How well do first-principles methods describe U (Cmcm)?

Bulk modulus: calculated: r2SCAN 161 GPa; MACE-MPA-0 (machine-learned potential) 235.1 GPa; BEEF-vdW 131.4 GPa; PBEsol 170.9 GPa; PBEsol+SOC 164.4 GPa | experiment: 111 GPa (298 K); 121 GPa (polycrystal, 298 K, as cast)
Shear modulus: calculated: PBEsol 127.2 GPa; PBEsol+SOC 127 GPa; MACE-MPA-0 (machine-learned potential) 81.33 GPa; BEEF-vdW 108 GPa; r2SCAN 122 GPa | experiment: 73.5 GPa